[GFN1-xTB (tight binding)] GaAl2P2As in P3m1, at 2 gigapascals: volume per atom = 21.3 Å^3/atom
[PET-OMat-S (machine-learned potential)] CoPt2Pd in P4/mmm (remark: without LO-TO splitting): highest Γ-point phonon frequency = 234 cm-1